According to rev-vdW-DF2, the elementary step MoOCl4(ads) + Si(ads) → MoOCl3(ads) + SiCl(ads) on Si-terminated tetragonal MoSi2(112) at a precoverage of 16.9 Si nm⁻² (A = 1.24 nm²) (remark: this method missed its lab check on clean surfaces' barriers; the surface itself rearranges; the layer rearranges into a lower form than its reference; the layer has a lower arrangement that the search missed; the barrier may be too high, as the path starts above the reactants' lowest state; the barrier may be too low, as DFT didn't follow the whole path; DFT didn't follow the whole path) has an activation barrier from the separately adsorbed reactants of 1.33 eV. According to rev-vdW-DF2, Rh(chd)(ads) + O(ads) → Rh(ads) + cyclo[CH(O)CHCH2CH2CHCH](ads) on Rh(100) (chd: 1,3-cyclohexadiene) (remark: this method missed its lab check; the saddle is only one stage's, and another may be higher; a lower path, on which other bonds change too, may exist; the barrier may be too low, as DFT didn't follow the whole path; the barrier may be far too high, as the path may not begin at the reactant's lowest pose; DFT didn't follow the whole path) has an activation barrier from the separately adsorbed reactants of 1.66 eV. At the rev-vdW-DF2 level, the reaction ZrCpCl3* + H* → ZrCpCl2* + HCl* on Al-terminated D023-ZrAl3(110) (remark: this method missed its lab check; the path's real top is probably higher; only an estimate, as no saddle converged) shows an activation barrier from the separately adsorbed reactants of 1.43 eV. According to r2SCAN+rVV10//rev-vdW-DF2, RuCl4* + Si* → RuCl3* + SiCl* over Ru(0001) at an Si precoverage of 11.8 per nm² (A = 1.02 nm²) (remark: the same calculation in rev-vdW-DF2 missed its lab check on clean surfaces' barriers; it may split as it lands; the layer has a lower arrangement that the search missed; the barrier may be too high, as the path starts above the reactants' lowest state; the surface itself rearranges; a lower path, on which other bonds change too, may exist; only an estimate, as no saddle converged) has an activation barrier from the separately adsorbed reactants of 1.85 eV. According to RPBE//rev-vdW-DF2, the reaction Hf(NH)Br3* + H* → Hf(NH)Br2* + HBr* on the Hf/N-terminated HfN(100) surface (remark: close to its periodic image, so may depend on the cell's size; freeing the products takes more than this barrier; the path's real top is probably higher; probably too high; only an estimate, as no saddle converged; a reactant or product has no intact minimum) has an activation barrier from the separately adsorbed reactants of 3.03 eV. At the r2SCAN+rVV10//rev-vdW-DF2 level, the conversion of adsorbed Al(CH3)2Cl2 and adsorbed RuCl(CO)3 into adsorbed Ru(CH3)Cl(CO)3 and adsorbed Al(CH3)Cl2 on Al/Ru-terminated RuAl(110) (remark: the same calculation in rev-vdW-DF2 missed its lab check; a bond is so stretched that an adsorbate may be little more than its pieces; the barrier may be far too high, as the path may not begin at the reactant's lowest pose; the path may not begin at the reactant's pose; the slab's lower magnetic state isn't used) shows an activation barrier from the separately adsorbed reactants of 2.60 eV. According to rev-vdW-DF2, Ir(hfac)(ads) + H(ads) → Ir(ads) + Hhfac(ads) on Ir(100) (Hhfac: hexafluoroacetylacetone (enol), hfac: hexafluoroacetylacetonate) (remark: this method missed its lab check; only an estimate, as no saddle converged) has an activation barrier from the separately adsorbed reactants of 1.21 eV. According to optB88-vdW//rev-vdW-DF2, the reaction NH3* + I* → NH2* + HI* on Mo(111) (remark: the same calculation in rev-vdW-DF2 missed its lab check; the barrier may be too low, as DFT didn't follow the whole path; the saddle is mainly another motion than the bond's breaking) has an activation barrier from the separately adsorbed reactants of 2.35 eV. According to r2SCAN+rVV10//rev-vdW-DF2, the surface step TiI4* + SiI3* → TiI3* + SiI4* at the Si-terminated (021) surface of C49-phase TiSi2 (axes a < c < b) (remark: the same calculation in rev-vdW-DF2 missed its lab check; the surface itself rearranges; an adsorbate has partly split; close to its periodic image, so may depend on the cell's size; further bonds break past the saddle; the top lies below the separated reactants or products) has an activation barrier from the separately adsorbed reactants of 0.69 eV. According to r2SCAN+rVV10//rev-vdW-DF2, WO2Cl2* + H* → WO2Cl* + HCl* on Si-terminated tetragonal WSi2(112) at a precoverage of 7.2 H/nm² (A = 1.24 nm²) (remark: the same calculation in rev-vdW-DF2 missed its lab check on clean surfaces' barriers; the layer rearranges into a higher form than its reference, and a lower one may exist) has an activation barrier from the separately adsorbed reactants of 1.83 eV and an energy of the transition state less that on the clean surface, both relative to the gas of 0.28 eV. According to r2SCAN+rVV10//rev-vdW-DF2, the surface step Ni(CH2CHCH2)* + H* → Ni* + CH3CHCH2* on a Ni(111) surface (remark: the same calculation in rev-vdW-DF2 missed its lab check; the saddle is only one stage's, and another may be higher; DFT didn't follow the whole path) has an activation barrier from the separately adsorbed reactants of 0.74 eV.